Calculated properties

| crystal | symmetry | case | theory | remark | result |
|---|---|---|---|---|---|
| BaSrMnO₄ | I4mm, no. 107 | - | PBEsol | - | largest atomic spin magnetic moment 2.382 μ_B |
| Mg₄Zn₃NiO₈ | P3m1, no. 156 | - | r2SCAN | - | largest atomic spin magnetic moment 1.597 μ_B |
| Tl₂ReBr₆ | C2/m, no. 12 | - | rVV10 | not the ground state | largest atomic spin magnetic moment 2.049 μ_B |
| CuSiO3 | Pmma | Bi substituting for Si, 1 in 6 | rVV10 | not the ground state | largest atomic spin magnetic moment 0.625 μ_B |
| Fe3Al | I4/mmm | (100) surface, 8.0 Å film | HISS | - | largest atomic spin magnetic moment 3.095 μ_B |
| Sc₃MoO₆ | R3̄, no. 148 | - | r²SCAN+D3(BJ)-ATM | - | largest atomic spin magnetic moment 1.883 μ_B |
| NdZnAsO | P4/nmm, no. 129 | (101)-oriented surface, 3.6 Å film | PBEsol+SOC | - | largest atomic spin magnetic moment 2.851 μ_B; maximum absolute site-resolved orbital moment m_orb 1.695 μ_B |
| VOF2 | Imm2 | sheet, 1 layer | rev-vdW-DF2 | - | largest atomic spin magnetic moment 1.025 μ_B |
| NpTe | Fm-3m | (110) surface, 12.9 Å film | LDA | - | largest atomic spin magnetic moment 3.989 μ_B |
| CaNi₄O₈ | R3̄m, no. 166 | P substitutional on O (P(O)) (site 2 of 2), 12.5% P | r2SCAN | doubtful: the cells may differ in a second way, such as a distortion that only some of them made, so their differences needn't come from the stated change | largest atomic spin magnetic moment 0.819 μ_B |
| K2CoF6 | Fm-3m | - | HSE06 | doubtful: the run may have ended in a false, metastable or unconverged electronic or spin state | largest atomic spin magnetic moment 1.006 μ_B |
| KVS2O8 | R-3 | - | r2SCAN | - | largest atomic spin magnetic moment 1.859 μ_B |
| SrIrCuO5 | C2/c | - | HSE06 | - | largest atomic spin magnetic moment 0.720 μ_B |
| Ti2V2GaS8 | Imm2 | (110) surface, 14.5 Å film | HSE06 | - | largest atomic spin magnetic moment 2.134 μ_B |
| β-silicon nitride | - | Nb substitutional on Si (Nb(Si)), 8.33% Nb | r2SCAN | doubtful: differences from other cells or methods may come from unequal k-meshes, smearings or other settings | largest atomic spin magnetic moment 0.458 μ_B |
| BaCrSeO6 | C2 | - | TASK | - | largest atomic spin magnetic moment 2.262 μ_B |
| Fr2NaFeCl6 | Fm-3m | (110) surface, 14.6 Å film | r2SCAN | - | largest atomic spin magnetic moment 4.066 μ_B |
| TlCrOsO₆ | P312, no. 149 | (112̄0)-oriented surface, 10.2 Å film | r2SCAN | - | largest atomic spin magnetic moment 2.244 μ_B |
| Mg3MnN3 | Cmcm | - | r²SCAN+rVV10 | - | largest atomic spin magnetic moment 1.712 μ_B |
| Y₂NiF₈ | C2/m, no. 12 | - | r2SCAN | - | largest atomic spin magnetic moment 1.753 μ_B |
| pyrochlore indium germanate | - | Ca substitutional on In (Ca(In)), 1 in 8 | HSE06 | doubtful: the run may have ended in a false, metastable or unconverged electronic or spin state | largest atomic spin magnetic moment 0.117 μ_B |
| Pt₆Ni₅Al | C2/m, no. 12 | - | PBEsol+SOC | doubtful: the run may have ended in a false, metastable or unconverged electronic or spin state | largest atomic spin magnetic moment 0.472 μ_B; maximum absolute site-resolved orbital moment m_orb 0.054 μ_B |
| FeCo3Al2 | P4/mmm | Ni substituting for Co (8-fold site), 1 in 12 | r2SCAN | - | largest atomic spin magnetic moment 2.967 μ_B |
| Sr₃NiPtO₆ | R3̄c, no. 167 | - | PBEsol | - | largest atomic spin magnetic moment 1.500 μ_B |
| Ca₂RuAgO₆ | R3, no. 146 | - | vdW-DF-cx | - | largest atomic spin magnetic moment 0.861 μ_B |
| Cs₂CuMnCl₆ | I4/mmm, no. 139 | (100)-oriented surface, 14.4 Å film | HSE06 | - | largest atomic spin magnetic moment 4.497 μ_B |
| alpha-CaB₂H₈ | Fddd, no. 70 | neutral missing H atom (v(H)) (site 1 of 2), 44-atom cell | HSE06 | doubtful: two programs disagree under PBEsol | largest atomic spin magnetic moment 0.326 μ_B |
| vanadium disulfide (VS₂) | Cmce, no. 64 | isolated sheet, 4 layers | mBEEF | - | largest atomic spin magnetic moment 1.124 μ_B |
| Ba2CrO3F | P4/nmm | - | WC | - | largest atomic spin magnetic moment 2.714 μ_B |
| BaCaCuBiO₅ | P4mm, no. 99 | - | HSE06 | - | largest atomic spin magnetic moment 0.725 μ_B |
| KNaRu₂O₆ | C2/c, no. 15 | - | r2SCAN | not the ground state | largest atomic spin magnetic moment 0.482 μ_B |
| TlNiO3 | Pnma | (001) surface, 10.4 Å film | HISS | - | largest atomic spin magnetic moment 1.078 μ_B |